DFT results

rhombohedral SrNi₂Sn (R3̄m)
functional: DFT-r2SCAN
shortest Ni–Sn distance: 2.53 Å
shortest Sr–Ni distance: 2.95 Å

tetragonal Fe₂Pd₉Sn (P4/mmm)
functional: DFT-r2SCAN
shortest Fe–Pd distance: 2.72 Å
smallest palladium–palladium separation d_min: 2.72 Å
shortest Pd–Sn distance: 2.77 Å

Th5Pb4 (P63/mcm)
functional: DFT-r2SCAN
shortest Th–Pb distance: 3.21 Å
smallest thorium–thorium separation d_min: 3.32 Å

triclinic Y₆FeI₁₀ (P1̄)
functional: r²SCAN+rVV10
shortest Y–Fe distance: 2.57 Å
shortest Y–I distance: 3.00 Å

tetragonal CaW₂Si₂C (P4/mmm)
functional: DFT-r2SCAN
shortest W–C distance: 2.09 Å
smallest silicon–silicon separation d_min: 2.39 Å
shortest Ca–C distance: 2.72 Å

CsZnPuTe3 (Cmcm)
functional: r²SCAN+rVV10
shortest Zn–Te distance: 2.64 Å
shortest Pu–Te distance: 3.12 Å
shortest Cs–Te distance: 3.80 Å

rhombohedral CsNa₂Cu₃As₂ (R3̄m)
functional: DFT-r2SCAN
shortest Cu–As distance: 2.36 Å
shortest Na–As distance: 3.04 Å
shortest Cs–As distance: 3.77 Å

tetragonal La₂Pt₄GaSn₃ (P4̄m2)
functional: DFT-r2SCAN
shortest Pt–Sn distance: 2.61 Å
shortest Pt–Ga distance: 2.62 Å
shortest La–Ga distance: 3.46 Å

monoclinic La₆Au₂NS (P2₁/c)
functional: r²SCAN+rVV10
shortest La–N distance: 2.55 Å
shortest La–S distance: 2.88 Å
shortest La–Au distance: 3.09 Å

orthorhombic Mg₅In₄Ga₂ (Pbam)
functional: DFT-r2SCAN
shortest In–Ga distance: 2.75 Å
shortest Mg–Ga distance: 2.83 Å
shortest Mg–In distance: 3.08 Å

monoclinic Li₂YMnSe₄ (P2/m)
functional: DFT-r2SCAN
shortest Mn–Se distance: 2.63 Å
shortest Li–Se distance: 2.69 Å
shortest Y–Se distance: 2.82 Å

orthorhombic Rb₂NaMoOF₅ (Fmm2)
functional: r²SCAN+U
shortest Mo–O distance: 1.80 Å
shortest Mo–F distance: 2.00 Å
shortest Na–F distance: 2.27 Å
shortest Rb–F distance: 2.97 Å

monoclinic PrSCl (P2₁/c)
functional: r²SCAN+rVV10
shortest Pr–S distance: 2.82 Å
shortest Pr–Cl distance: 2.90 Å

monoclinic Na₃Cr₂TiS₆ (C2/m)
functional: DFT-r2SCAN
shortest Cr–S distance: 2.43 Å
shortest Ti–S distance: 2.49 Å
shortest Na–S distance: 2.79 Å

triclinic CdBiSb (P1)
functional: r²SCAN+rVV10
smallest antimony–antimony separation d_min: 2.86 Å
shortest Cd–Sb distance: 2.93 Å
smallest bismuth–bismuth separation d_min: 3.07 Å

orthorhombic Sc₅Sb₄Te (Immm)
functional: r²SCAN+rVV10
shortest Sc–Sb distance: 2.88 Å
shortest Sc–Te distance: 2.93 Å